Task: estimate the DD-RSH-CAM result for Cd substituting for Al in tetragonal InAlP₂ (P4̄m2) (remark: this charge state isn't settled).
Answer: minimum Cd–P interatomic distance in charge state 0 2.53 angstrom, displacement of Cd from the lattice site in charge state 0 0.03 angstrom, minimum Cd–P interatomic distance in charge state -1 2.55 angstrom and displacement of Cd from the lattice site in charge state -1 0.01 angstrom